crystal & space group & functional & E$_{form}$ [eV per atom] \\
\hline
TbMn$_{4}$Al$_{8}$ & I4/mmm & r2SCAN & -0.4 \\
melilite-type Ba$_{2}$CoGe$_{2}$O$_{7}$ & - & r2SCAN+U & -2.4 \\
HoFe2Al & P63/mmc & r2SCAN & -0.2 \\
Rh$_{4}$Pd$_{2}$In$_{2}$C & P4/mmm & r2SCAN & -0.3 \\
Ti$_{3}$CAs & Cmcm & r2SCAN & -1.0 \\
ScRu$_{2}$P$_{2}$ & I4/mmm & r2SCAN & -1.0 \\
CeIrSi$_{3}$ & I4mm & r2SCAN & -0.9 \\
YHf$_{2}$Ru$_{3}$ & P-3m1 & r2SCAN & -0.7 \\